Simulation summary

Ag2Hg2SiSeS4 in P21, no spin by DFT (r2SCAN) → calculated energy band gap 1.11 eV